Calculated properties

formula  space group  system  functional  mean distance from P to 2 W neighbours (for the defect's P) [Å]
2H-WSe₂  P6₃/mmc  Nb incorporated on the W sublattice neighboring P incorporated on the Se sublattice, 2H structure with measured lattice constants, Cs-symmetric defect in charge state 0  RPBE  2.388